Computed values

DFT-r2SCAN run on orthorhombic LaGaAl2 [No. 40] finished: Ga 4p electron count per atom (filled states) = 2.1, occupied Ga 4p band center relative to the Fermi level = -2.96 eV, Al 3p electron count per atom (filled states) = 2.0, occupied Al 3p band center relative to the Fermi level = -3.00 eV
DFT-r2SCAN run on trigonal Tl3AcOs2O9 [No. 164] finished: Tl 6s electron count per atom (filled states) = 1.7, occupied Tl 6s band center relative to the Fermi level = -4.10 eV, Tl 6p electron count per atom (filled states) = 0.5, occupied Tl 6p band center relative to the Fermi level = -3.93 eV, Ac 6d electron count per atom (filled states) = 1.3, occupied Ac 6d band center relative to the Fermi level = -4.78 eV